DFT results

1. Cd1 Pt2 Zn1 (space group P4/mmm): r2SCAN highest zone-centre line's slope with pressure 2.45 cm⁻¹ per GPa, highest zone-centre line's Grüneisen parameter 2.06, highest Raman-active line's slope with pressure 1.56 cm⁻¹ per GPa, least Grüneisen parameter of a zone-centre line above 50 cm⁻¹ 2.06, bulk modulus under hydrostatic pressure 175 GPa, highest vibration at Γ, without the longitudinal shift 208 cm⁻¹
2. Ru2 Sc1 Si2 (space group I4/mmm): r2SCAN highest zone-centre line's slope with pressure 6.24 cm⁻¹ per GPa, highest zone-centre line's Grüneisen parameter 2.35, highest Raman-active line's slope with pressure 6.24 cm⁻¹ per GPa, least Grüneisen parameter of a zone-centre line above 50 cm⁻¹ 0.62, bulk modulus under hydrostatic pressure 174 GPa, highest vibration at Γ, without the longitudinal shift 462 cm⁻¹
3. elpasolite-type K₂NaGaF₆ (space group Fm3̄m): PBEsol highest zone-centre line's slope with pressure 10.41 cm⁻¹ per GPa, highest zone-centre line's Grüneisen parameter 0.90, highest Raman-active line's slope with pressure 10.41 cm⁻¹ per GPa, least Grüneisen parameter of a zone-centre line above 50 cm⁻¹ 0.39, bulk modulus under hydrostatic pressure 47 GPa, highest vibration at Γ, without the longitudinal shift 539 cm⁻¹
4. CdBeF4 (space group I41/a): r2SCAN highest zone-centre line's slope with pressure 6.29 cm⁻¹ per GPa, highest zone-centre line's Grüneisen parameter 0.91, highest Raman-active line's slope with pressure 6.29 cm⁻¹ per GPa, least Grüneisen parameter of a zone-centre line above 50 cm⁻¹ 0.34, bulk modulus under hydrostatic pressure 112 GPa, highest vibration at Γ, without the longitudinal shift 772 cm⁻¹
5. Li6PbSi (space group P4/mmm): r2SCAN highest zone-centre line's slope with pressure 13.09 cm⁻¹ per GPa, highest zone-centre line's Grüneisen parameter 0.99, highest Raman-active line's slope with pressure 13.62 cm⁻¹ per GPa, least Grüneisen parameter of a zone-centre line above 50 cm⁻¹ 0.99, bulk modulus under hydrostatic pressure 32 GPa
6. Cd1 Li1 O3 Tl1 (space group C2/m): r2SCAN highest zone-centre line's slope with pressure 6.16 cm⁻¹ per GPa, highest zone-centre line's Grüneisen parameter 1.39, highest Raman-active line's slope with pressure 6.16 cm⁻¹ per GPa, least Grüneisen parameter of a zone-centre line above 50 cm⁻¹ 0.50, bulk modulus under hydrostatic pressure 107 GPa, highest vibration at Γ, without the longitudinal shift 473 cm⁻¹
7. Al1 O3 Sc1 (space group P6₃/mmc): r2SCAN highest zone-centre line's slope with pressure 5.31 cm⁻¹ per GPa, highest zone-centre line's Grüneisen parameter 1.41, highest Raman-active line's slope with pressure 4.27 cm⁻¹ per GPa, least Grüneisen parameter of a zone-centre line above 50 cm⁻¹ 0.62, bulk modulus under hydrostatic pressure 213 GPa, highest vibration at Γ, without the longitudinal shift 800 cm⁻¹
8. Al5 Mo1 (space group P6₃22): r2SCAN highest zone-centre line's slope with pressure 4.39 cm⁻¹ per GPa, highest zone-centre line's Grüneisen parameter 1.39, highest Raman-active line's slope with pressure 4.33 cm⁻¹ per GPa, least Grüneisen parameter of a zone-centre line above 50 cm⁻¹ 1.13, bulk modulus under hydrostatic pressure 133 GPa, highest vibration at Γ, without the longitudinal shift 420 cm⁻¹
9. Ba1 Bi1 Pd1 (space group P6̄m2): r2SCAN highest zone-centre line's slope with pressure 4.59 cm⁻¹ per GPa, highest zone-centre line's Grüneisen parameter 1.35, highest Raman-active line's slope with pressure 4.59 cm⁻¹ per GPa, least Grüneisen parameter of a zone-centre line above 50 cm⁻¹ 1.35, bulk modulus under hydrostatic pressure 45 GPa, highest vibration at Γ, without the longitudinal shift 154 cm⁻¹
10. As1 Bi1 Ca4 I2 (space group R3̄m): r2SCAN+rVV10 highest zone-centre line's slope with pressure 6.05 cm⁻¹ per GPa, highest zone-centre line's Grüneisen parameter 0.84, highest Raman-active line's slope with pressure 6.05 cm⁻¹ per GPa, least Grüneisen parameter of a zone-centre line above 50 cm⁻¹ 0.84, bulk modulus under hydrostatic pressure 31 GPa
11. hexagonal La₂O₂S: r2SCAN highest zone-centre line's slope with pressure 2.33 cm⁻¹ per GPa, highest zone-centre line's Grüneisen parameter 0.60, highest Raman-active line's slope with pressure 2.74 cm⁻¹ per GPa, least Grüneisen parameter of a zone-centre line above 50 cm⁻¹ 0.60, bulk modulus under hydrostatic pressure 105 GPa, highest vibration at Γ, without the longitudinal shift 408 cm⁻¹
12. CaCuH3 (space group Pm-3m): r2SCAN highest zone-centre line's slope with pressure 21.91 cm⁻¹ per GPa, highest zone-centre line's Grüneisen parameter 1.48, least Grüneisen parameter of a zone-centre line above 50 cm⁻¹ 0.78, bulk modulus under hydrostatic pressure 81 GPa, highest vibration at Γ, without the longitudinal shift 1200 cm⁻¹
13. gamma-VH₂ (space group Fm3̄m): PBEsol highest zone-centre line's slope with pressure 7.61 cm⁻¹ per GPa, highest zone-centre line's Grüneisen parameter 1.05, highest Raman-active line's slope with pressure 7.61 cm⁻¹ per GPa, least Grüneisen parameter of a zone-centre line above 50 cm⁻¹ 1.05, bulk modulus under hydrostatic pressure 190 GPa, highest vibration at Γ, without the longitudinal shift 1384 cm⁻¹
14. Mg1 O4 Te1 (space group Cmmm): r2SCAN highest zone-centre line's slope with pressure 5.45 cm⁻¹ per GPa, highest zone-centre line's Grüneisen parameter 0.91, highest Raman-active line's slope with pressure 5.45 cm⁻¹ per GPa, least Grüneisen parameter of a zone-centre line above 50 cm⁻¹ -2.31, bulk modulus under hydrostatic pressure 132 GPa, highest vibration at Γ, without the longitudinal shift 789 cm⁻¹
15. AlNbO3 (space group P-6m2): r2SCAN highest zone-centre line's slope with pressure 5.07 cm⁻¹ per GPa, highest zone-centre line's Grüneisen parameter 1.51, highest Raman-active line's slope with pressure 5.07 cm⁻¹ per GPa, least Grüneisen parameter of a zone-centre line above 50 cm⁻¹ 0.67, bulk modulus under hydrostatic pressure 248 GPa, highest vibration at Γ, without the longitudinal shift 829 cm⁻¹
16. ScAlF6 (space group R-3): r2SCAN highest zone-centre line's slope with pressure -7.05 cm⁻¹ per GPa, highest zone-centre line's Grüneisen parameter -0.18, highest Raman-active line's slope with pressure -7.05 cm⁻¹ per GPa, least Grüneisen parameter of a zone-centre line above 50 cm⁻¹ -0.18, bulk modulus under hydrostatic pressure 17 GPa, highest vibration at Γ, without the longitudinal shift 667 cm⁻¹